Computed values

[r2SCAN] triclinic La3RuCu intermetallic (P-1): Cu quadrupolar coupling magnitude = 19.7 MHz, highest-frequency Cu NQR line = 11.0 MHz
[r2SCAN+U] rhombohedral NiTeO2 (R-3m): maximum local spin magnetic moment μ_spin within a sphere = 1.69 μ_B
[r2SCAN+rVV10 shifted to the HSE06 gap] C21H24O8S2 (P1): RI (long-wavelength limit) = 1.68, high-frequency dielectric constant = 2.83, real part of the complex refractive index at 589 nm = 1.71, long-wavelength refractive-index anisotropy = 0.123, birefringence value (Δn) at λ = 589 nm = 0.140, constringence = 31
[r2SCAN] monoclinic Sc6Te3Se2S (C2/m): scandium 3d occupation number per atom = 2.0, EF-referenced center of mass of the occupied Sc 3d partial DOS = -2.74 eV, tellurium 5s occupation number per atom = 1.7, EF-referenced center of mass of the occupied Te 5s partial DOS = -12.40 eV, tellurium 5p occupation number per atom = 4.7, EF-referenced center of mass of the occupied Te 5p partial DOS = -3.98 eV
[r2SCAN] tetragonal TiTa3Mn2 intermetallic (P4/mmm): density of states at the Fermi level with spin-orbit coupling = 0.62 per eV per atom, binding energy per atom relative to free atoms (SOC included) = 5.67 eV/atom
[r2SCAN+rVV10] Ba2SnBi3 (Pnma): atomic volume = 37 Å3/atom
[r2SCAN+rVV10 shifted to the HSE06 gap] monoclinic LiPaBr6 (lithium protactinium bromide) (C2): threshold energy for direct absorption of 1 per micrometer = 3.57 eV, calculated absorption onset energy minus bandgap = 0.29 eV, threshold energy for direct absorption of 10 per micrometer = 3.68 eV, direct absorption coefficient at 589 nm = 0.00 per μm, limiting efficiency of a 0.5-micrometre-thick solar cell based on the direct absorption spectrum = 1.1 %
[r2SCAN] tetragonal Ba5Ga2As (barium gallium arsenide) (I4/mcm): worst-axis ρ0λ = 170 ×10⁻¹⁶ Ω m², current spin polarisation P = 6 %
[r2SCAN+U+rVV10] monoclinic Ba2CoBr6 (barium cobalt bromide) (P21/c): mean Co spin moment together with the spin it induces in its surroundings = 3 μ_B
[r2SCAN+U] trigonal BiCrTeO6 (P-31c): average net Bader charge per Bi atom = 2.13 e, average net Bader charge per Cr atom = 1.89 e, average net Bader charge per Te atom = 3.41 e, average net Bader charge per O atom = -1.24 e
[r2SCAN] tetragonal BaMg2N2 (barium magnesium nitride) (I4/mmm): electron DOS effective mass = 1.1 m_e, effective density of states in the conduction band at 300 K = 2.9e+19 per cm³, splitting between the lowest and second-lowest conduction bands = 0.15 eV, mh = 1.0 m_e, density-of-states mass md* for holes = 2.5 m_e, valence band effective density of states Nv at 300 K = 1e+20 per cm³
[r2SCAN+rVV10] monoclinic Rb2HoBiSe4 (rubidium holmium bismuth selenide) (P2/m): atomic volume = 31 Å3/atom